- a-Si₃N₄ with coverages of 4.3 nm⁻² for F and 4.3 nm⁻² for NH, etch step (*N)SiF3 + HF(g) + HF(g) → *NH + HF(g) + SiF4(g) (HF breaking the last Si-N back bond, with a second HF as the proton's relay; once the site has reacted with 2 HF), reaction site: Si, initial bonds to F: 1.57, 1.57 and 1.58 Å, to N: 1.68 Å, bond broken: 1.68 Å, cell area: 1.16 nm²: HSE06-D3(BJ)//r2SCAN+rVV10 (remark: not checked against measurements; a proton is already shared or passed in the adsorbed state; one patch of a glass that a learned potential made; one site of one small amorphous model; the reference surface relaxed to a lower form; the surface is metastable, as it has a lower form) co-adsorption energy of both molecules before reaction (negative if bound) -1.28 eV
- hydroxylated α-cristobalite SiO₂(101) with 4.9 single silanols per nm², reaction O-VCl3* + H2O + H2O → O-VCl2(OH)* + HCl + H2O (co-reactant's ligand exchange; following O-H* + VCl4 → O-VCl3* + HCl; the grafted V is bonded to one O and one OH of the surface), 1.63 nm² supercell: HSE06-D3(BJ)//r2SCAN+rVV10 (remark: not checked against measurements) co-adsorption energy of both molecules before reaction (negative if bound) -1.58 eV, reaction energy (from the separated reactants to the separated products) 0.06 eV, reaction energy (from the separated reactants to the adsorbed products, before desorption) -0.67 eV, desorption energy of both gaseous products 0.74 eV